Computed values

compound, symmetry, functional, average electron effective mass [mₑ]
CsTlAg2Br3Cl, P1, SOGGA, 1.98